- alpha-quartz-type GaAsO4 (space group P3121): HSE06 with spin-orbit coupling where it matters, at 300 K m*_DOS,e (HSE06) 0.43 m₀
- HfH₂ (101) on cubic C (100): r2SCAN+rVV10 with HSE06 band edges (remark: this method failed a lab check: a barrier's change between two metals on one substrate) n-type Schottky barrier height 4.54 eV, p-type Schottky barrier height 0.769 eV